Calculated properties

Pd7In3 [C2/m], (010) surface, 8.2 Å film; HSE06; electronic DOS in a window of about ±0.2 eV centered on the Fermi energy 0.292 states/eV per atom
Nb3WMo6 [P21/m], (010) surface, 4.5 Å film; HSE12s; electronic DOS in a window of about ±0.2 eV centered on the Fermi energy 1.105 states/eV per atom
MgZr3Pt2PdAl2 [No. 38]; PBEsol; electronic DOS in a window of about ±0.2 eV centered on the Fermi energy 0.554 states/eV per atom
Ta4AlGe [I422], (100) surface, 6.2 Å film; r2SCAN+D3(BJ); electronic DOS in a window of about ±0.2 eV centered on the Fermi energy 1.049 states/eV per atom
Mg2Si [No. 129]; mBEEF; electronic DOS in a window of about ±0.2 eV centered on the Fermi energy 0.246 states/eV per atom
CaY2Cu [P4/mmm], (110) surface, 7.4 Å film; PBEsol; electronic DOS in a window of about ±0.2 eV centered on the Fermi energy 1.154 states/eV per atom
Ta3Mo4Cr [No. 123], (110) facet, 8.9 Å thick film; r2SCAN; electronic DOS in a window of about ±0.2 eV centered on the Fermi energy 0.741 states/eV per atom
Y3Ag2Al [No. 164], (10-10) facet, 17.5 Å thick film; HSE06; electronic DOS in a window of about ±0.2 eV centered on the Fermi energy 0.557 states/eV per atom